According to MS1, Sr2Mg2SeS3 [Pmm2] has a CBM effective mass of 0.48 m₀.

At the PBEsol level, Mg3CdHg2Se6 [C2/m] shows a CBM effective mass of 0.16 m₀.

At the r²SCAN level, ordered In0.8Al0.2As [Imm2] shows a CBM effective mass of 0.04 m₀.

At the r2SCAN+SOC level, ordered InP0.75Sb0.25 [Pmm2] (remark: doubtful: the gap is so narrow that the bands may be inverted) shows a CBM effective mass of 0.04 m₀.

According to r²SCAN, NaAg4Cl5 [I4/mmm] has a CBM effective mass of 0.31 m₀.

At the r²SCAN level, Ag2SiS3 [Cc] shows a CBM effective mass of 0.23 m₀.

According to r²SCAN, SnZrGe2O7 [C2] (remark: doubtful) has a CBM effective mass of 1.19 m₀.

According to vdW-DF-C09, NaInSeTe [R3m] has a CBM effective mass of 0.11 m₀.

According to PBEsol, Fr2TlIn3Cl6 [Amm2] has a CBM effective mass of 0.52 m₀.

At the PBEsol level, Ca4Nb2S9 [P63/m] shows a CBM effective mass of 0.67 m₀.

According to vdW-DF3-opt2, P8Se3S [Cm] (remark: doubtful: the gap is so narrow that the bands may be inverted) has a CBM effective mass of 0.30 m₀.

According to r²SCAN, LiBaSb [P-6m2] (remark: doubtful) has a CBM effective mass of 0.20 m₀.

According to GFN1-xTB (tight binding), Ge3PbC4 [P-6m2] (remark: doubtful: it relaxed to a cell whose proportions differ from the given one's by over 8%) has a CBM effective mass of 0.68 m₀.

At the SCAN+rVV10 level, Ba2PdPtH8 [C2/m] shows a CBM effective mass of 0.35 m₀.

According to AK13, Pb5S3Te2 [C2/m] (remark: doubtful) has a CBM effective mass of 0.24 m₀.

According to PBEsol, MgPbC4N4S4 [I-4] has a CBM effective mass of 1.91 m₀.